Computed values

crystal; space group; functional; result
Ni1 Zn3; P63/mmc; r²SCAN; "C11 192 GPa; C12 114 GPa; C13 87.3 GPa; C33 243 GPa; C44 51.8 GPa"
Bi6 O16 P2 Zr1; C2; r²SCAN; "C44 34.8 GPa; C55 35.9 GPa; C66 6.2 GPa; C15 -12.9 GPa; C25 -8.0 GPa; C35 -12.8 GPa"
Sr5 Zn3; P4/mmm; r²SCAN; "C11 44.5 GPa; C12 9.4 GPa; C13 11.6 GPa; C33 35.1 GPa; C44 11.5 GPa; C66 16.0 GPa"
Ag1 Pd1 Pt1; P3m1; r²SCAN; "C11 298 GPa; C12 144 GPa; C13 122 GPa; C33 269 GPa; C44 38.1 GPa; C14 -19.2 GPa"
As2 Pd8 Te1; C2/m; r²SCAN; C46 7.3 GPa
Ga3 In1 La2; Fmmm; r²SCAN; "C44 47.7 GPa; C55 56.1 GPa; C66 48.8 GPa"
Ni1 P3 W2; C2/m; r²SCAN; "C44 111 GPa; C55 106 GPa; C66 157 GPa; C15 39.9 GPa; C25 0.1 GPa; C35 -26.9 GPa"
Ge2 Mg6 Sr1; P4/mmm; r²SCAN; "C11 93.4 GPa; C12 17.6 GPa; C13 25.8 GPa; C33 81.2 GPa; C44 31.1 GPa; C66 35.8 GPa"
BaIrSnGe2; I4mm; r²SCAN; "C11 151 GPa; C12 53.9 GPa; C13 55.5 GPa; C33 151 GPa; C44 40.1 GPa; C66 42.6 GPa"
Ge1 S4 Sn3; Pm; r2SCAN+rVV10; "C44 26.6 GPa; C55 24.9 GPa; C66 38.5 GPa; C15 -0.7 GPa; C25 1.6 GPa; C35 0.7 GPa"
C6H6N2O2; P21/c; r2SCAN+rVV10; "C11 33.3 GPa; C12 26.3 GPa; C13 8.6 GPa; C22 32.5 GPa; C23 7.9 GPa; C33 71.8 GPa"
Ca3AgAu3; Imm2; r²SCAN; "C11 58.9 GPa; C12 45.5 GPa; C13 31.1 GPa; C22 87.7 GPa; C23 56.2 GPa; C33 98.6 GPa"
Ge1 Ni6 V1; P4/mmm; r²SCAN; "C11 322 GPa; C12 175 GPa; C13 182 GPa; C33 301 GPa; C44 126 GPa; C66 136 GPa"
Ag1 Ba2 N1 Rh1; P4/mmm; r2SCAN+rVV10; "C11 103 GPa; C12 22.6 GPa; C13 30.7 GPa; C33 247 GPa; C44 19.5 GPa; C66 15.6 GPa"
Ti6Fe5Ru; Immm; r²SCAN; "C11 355 GPa; C12 102 GPa; C13 171 GPa; C22 426 GPa; C23 102 GPa; C33 355 GPa"
C10H22O4SeSn2; P-1; r2SCAN+rVV10; "C11 19.9 GPa; C12 8.4 GPa; C13 9.5 GPa; C22 32.3 GPa; C23 8.4 GPa; C33 13.9 GPa"